* Co_6 cluster on TiN(111) with NH at 100% of the next-layer N sites: r2SCAN+rVV10 (remark: an idealized termination; this method missed its lab check; reactions weren't searched for, so a lower one may exist) energy of the surface-bond-breaking configuration relative to the lowest-energy intact configuration -1.88 eV